Calculated properties

HISS predicts that V_O near an interface of the Al-doped HfO2/SiO2/Si(001) stack (0.8 Å into the amorphous SiO2 from interface 2, the first interface of SiO2 with HfO2, total charge 0, reaction: Si-Si + H2O → Si-OH + H-Si) (remark: one path at one site in one model; an end point may not be fully relaxed; may include a change elsewhere in the stack; not checked against measurements) has a barrier for the forward reaction of 1.79 eV, an ETS − EFS of 3.18 eV and a reaction energy of -1.39 eV.
LAK on r2SCAN geometries gives an O atom (bonded to 2 In and 2 Zn; to 2 In and 1 Zn without the defect; 2.55 Å from the defect) at interstitial H (charge -1; as H on metal; nearest metals In at 1.8 Å, Zn at 1.9 Å, Zn at 2.1 Å, In at 2.9 Å and In at 2.9 Å) in In-Zn-O in the amorphous phase (In:Zn at. ratio 1:2) (remark: such values missed their lab check; a learned potential made the glass; usually not the lowest form at this charge) a nuclear quadrupole coupling constant C_Q of ¹⁷O of 2.26 MHz.
DFT-r2SCAN predicts that the O_i-V_Al complex in Al3Zr in I4/mmm, #139 (vacancy on the 4d Al site, D023 structure) (remark: not checked against measurements) has a defect formation energy relative to the lowest-energy O site at the Al-rich limit where a native defect becomes spontaneous of 3.00 eV, a defect formation energy relative to the lowest-energy O site at the Zr-rich limit where a native defect becomes spontaneous of 1.29 eV and a formation energy above that of the most favorable O site, for chemical potentials at the middle of their allowed range of 1.76 eV.
one-shot HSE06 on r2SCAN+rVV10 orbitals and geometries predicts that a Pca2_1 ZrO2 (100) slab in vacuum (3 cation layers) (polar axis c, bare) (remark: not checked against measurements; it may have no barrier to the lower form; only metastable; the k-mesh can miss a band edge) has an E_vac − E_VBM at the surface with the higher E_vac of 8.15 eV, an ionization potential (IP) at the face with the lower vacuum level of 7.91 eV, an electron affinity of the surface with the higher vacuum level of 3.32 eV and a depth of the conduction band minimum below the lower of the two surface vacuum levels of 3.08 eV.
RPBE at r2SCAN's lattice gives the Si_Hf-O_i complex in ferroelectric orthorhombic HfO2 (charge +2, at a 3-fold site of O, C1 symmetry, local vibrational mode: the highest of 4, an asymmetric O-O-Si stretch) (remark: its lab check passed, but had no case like this) a wave number within the harmonic approximation of 909 cm⁻¹.
transition-state theory on r2SCAN+rVV10 predicts that the etch step XeF2(g) → F (on 1 Zn) + XeF (on 1 S) (XeF2 breaking its Xe-F bond) on bare zinc-blende ZnS(110) (1.22 nm² cell) (remark: not checked against measurements) has a log10 of the rate per vacant site in s⁻¹ for barrier crossing from the gas phase, 1 Torr and 250 °C of 3.5, a log10 of the rate per vacant site in s⁻¹ for barrier crossing from the gas phase, 1 Torr and 600 °C of 3.1, a base-10 logarithm of the forward rate constant in s⁻¹ at 25 °C, with the adsorbed state as the initial state of 4.5, a base-10 logarithm of the forward rate constant in s⁻¹ at 250 °C, with the adsorbed state as the initial state of 7.9 and a base-10 logarithm of the forward rate constant in s⁻¹ at 600 °C, with the adsorbed state as the initial state of 9.7.
r2SCAN+rVV10 gives the etch step HBr(g) → Br (on 1 Al) + H (on 1 O), with the surface's O-Al and O-Al parted (HBr splitting its H-Br bond, starting over Al and O) on amorphous Al2O3 slab carrying 7.2 F atoms per nm² of surface (1.11 nm² cell) (remark: one patch of a glass that a learned potential made; the surface is metastable, as it has a lower form; charges from the smooth valence density) a Σq_Bader (gas-derived atoms, TS) of -0.06 e.
r2SCAN+rVV10 on rescaled r2SCAN geometries predicts that N_i migration in Ta in Im-3m, #229 (remark: the same calculation in r2SCAN missed its lab check on diffusivities) has a migration energy for three-dimensional diffusion excluding zero-point energy of 1.54 eV and an energy barrier to diffusion in 3D with zero-point vibrational energy from r2SCAN of 1.50 eV.
a mean-field microkinetic model on RPBE//rev-vdW-DF2 (worse than guessing on published processes) gives Rh deposition on an Rh(100) substrate by thermal ALD with sequential exposures to Rh(C5H7O2)(CO)2 and H2O (doses: 10 Pa for 2 s then 100 Pa for 10 s, with 5 s purges, acac: acetylacetonate) (remark: this model missed its lab check; the model has no sink for the precursor's carbon, so any that stays limits growth; saturation is unsure, as dense layers rebuild the surface; self-limited growth) a net Rh growth per cycle at 300 °C of 1.1 atoms/nm² and a net Rh growth per cycle at 400 °C of 1.8 atoms/nm².
r2SCAN+rVV10 gives the reaction FeCl2* + F* → Fe vacancy + FeFCl2(g) at a top Fe atom (originally bonded to 5 F) on (01-12) FeF3 at the fivefold site (1.33 nm² cell) (remark: not checked against measurements; a state may be metastable) an energy change on desorption of the etch product of 4.21 eV.
DFT-HSE06 gives O_i near the SiO2/Al0.25Ga0.75N interface, both polar faces of Al0.25Ga0.75N (5.1 Å into the Al0.25Ga0.75N from interface 2, the N face, (000-1), of Al0.25Ga0.75N against SiO2, bonded to 2 Al + 2 Ga at charge +2, bonded to 3 Al at charge -2) (remark: one site in one model; the defect moves or rebonds away from this site) a total spin magnetisation in charge state +2 of 2 μ_B, a d(O–Al), shortest bond of the O atom, q = +2 of 1.865 Å, an IAO-based partial atomic charge on O at total charge +2 of -0.77 e and a maximum Hirshfeld spin moment on a single atom (N), charge state +2 of 0.71 μ_B.
B3LYP-D4/C-PCM gives the aqueous cleavage of the Si-Sb bond of SiH2(OH)-SbH2 (a cluster model of antimony-doped silicon) by water (helped by H3PO4) (3 further explicit waters, etchant at 1 mol/L, direct path with no adduct) (remark: this method missed its lab check) a rise in G at 25 °C evaluated between the same two points as the ωB97M-V barrier of 83.4 kJ/mol.